DFT results

tetragonal In4Sn2GaBi (space group P-4m2) by GAM (remark: doubtful: it includes the strain energy of another functional's geometry) → mixing enthalpy with respect to P4/mmm In6GaBi and P4/mmm Sn6GaBi 12.42 meV per atom